First-principles data

Q: What does DFT (r2SCAN) give for trigonal Ni2SSe (space group P3m1, No. 156)?
A: The Ni–S nearest-neighbor distance is 2.16 Å and the Ni–Se nearest-neighbor distance is 2.32 Å.

Q: What does DFT (r2SCAN) give for CeAgPb (space group P63mc)?
A: The Ag–Pb nearest-neighbor distance is 2.90 Å and the Ce–Ag nearest-neighbor distance is 3.20 Å.

Q: What does r2SCAN+rVV10 give for monoclinic SSe3V2 (space group Pm, No. 6)?
A: The DOS at the Fermi level is 0.37 per eV per atom.

Q: What does r2SCAN+U+rVV10 give for CrSiF6·4H2O (space group P21/c)?
A: The Weiss constant θ is 0.35 K.